Calculated properties

Sc3AgIn2 (P4/mmm), (110) surface, 9.5 Å film / r2SCAN meta-GGA / average distance from each atom to its closest neighbor 2.950 Å / film thickness measured between the outermost atomic centers 7.409 Å / closest atom–atom distance 2.778 Å